Compound  System  Theory  Remark  Result
OH-terminated amorphous SiO2 (4.1 OH nm⁻²)  MoCl5 adsorbed on a full inhibitor layer of ethanol (bound by EtOH + OH* → C2H5O* + H2O; 3.4 per nm²), less one molecule per cell,, surface cell area 1.45 nm², p = 10 Pa  transition-state theory on optB88-vdW//r2SCAN+rVV10  not checked against measurements; one patch of a glass that a learned potential made; the slab has a lower form; with estimated vibrations  log10 of the equilibrium site occupancy (fraction of sites) by the intact molecule at 400 °C, neglecting reactions -5.2
β-Si3N4(0001) with 6.0 OH and 6.0 NH per nm²  tetraisopropoxohafnium adsorbed, 1.50 nm² cell, gas at 10 Pa  transition-state theory on ωB97M-V//r2SCAN+rVV10  not checked against measurements; the slab has a lower form  log10 of the equilibrium site occupancy (fraction of sites) by the intact molecule at 250 °C, neglecting reactions -1.0